the gas-phase reaction In(CH3)3 + HI → In(CH3)2I + CH4 was studied in ωB97X-D3(BJ), where its length of the new indium–iodine bond in the first reaction product equals 2.66 Å, its MBO(In–I) for the new bond in the first product equals 0.98, its first product's Hirshfeld charge on indium equals 0.56 e, its H–C internuclear separation for the new bond in the second-listed product equals 1.10 Å and its second-product Mayer bond order for the newly created H–C bond equals 1.00.